DFT results

formula, symmetry, case, expt., functional, result
TiNbO4, P-1, -, -, r2SCAN+U, magnetization M 0.00 μ_B/atom
ZrV₃O₈ (zirconium vanadium oxide), Pc, temperature: 300, -, Boltzmann equation in r2SCAN+U, mean relative phonon linewidth at 300 K (r2SCAN+U) 1.8 %; κC/(κP + κC) at T = 300 K (r2SCAN+U phonon BTE) 12.94 %
AgCd₂GaSe₄ (silver cadmium gallium selenide), I-42m, temperature: 300, -, "Boltzmann equation in PET-MAD, on a structure that the potential relaxed and DFT didn't", "MLIP-BTE ⟨κ_lat⟩ at 300 K 1.58 W m⁻¹ K⁻¹; lattice thermal conductivity along the most conductive direction at 300 K from the Boltzmann transport equation with a machine-learned potential 1.66 W m⁻¹ K⁻¹; lattice contribution to the thermal conductivity at 300 K, minimized over direction (Boltzmann equation, ML interatomic potential) 1.55 W m⁻¹ K⁻¹; anisotropy factor κ_lat(max)/κ_lat(min) at T = 300 K from the BTE with MLIP force constants 1.07; orientation-averaged phonon thermal conductivity at 300 K excluding phonon-isotope scattering (BTE with MLIP force constants) 1.60 W m⁻¹ K⁻¹; MLIP-predicted mean relative line width of the phonon modes at 300 K from the Peierls-Boltzmann equation 3.76 %"
boric oxide (B₂O₃), I2₁3, (111) surface, B2O3 (phase not stated): mean surface energy 0.096 J/m² (solid), r2SCAN, surface energy γ 0.38 J/m2
CeSn₇O₁₆ (cerium tin oxide), Fmmm, temperature: 300, -, "Boltzmann equation in PET-OMat, on a structure that the potential relaxed and DFT didn't", "relative weight of the four-phonon channel in the scattering of phonons that carry heat, from MLIP-based Boltzmann transport at 300 K 6.7 %; phonon MFP at 50% of cumulative κL at 300 K from the Boltzmann transport equation with an MLIP 37.0 nm; lattice thermal conductivity κa at 300 K (Boltzmann transport, ML potential) 11.70 W m⁻¹ K⁻¹; κL along b at 300 K (BTE, MLIP) 10.45 W m⁻¹ K⁻¹; c-axis lattice thermal conductivity at 300 K from the Boltzmann transport equation with a machine-learned potential 18.84 W m⁻¹ K⁻¹"
LaFeGe2O7, P21/c, -, -, r2SCAN+U, shear modulus of elasticity 54 GPa; elastic modulus 143 GPa
Rb₂SnBr₂F₂, Pnma, -, -, r2SCAN+rVV10, volume 28.9 A^3/atom
Sc4MgO, C2/c, -, -, r2SCAN, volume 19.9 A^3/atom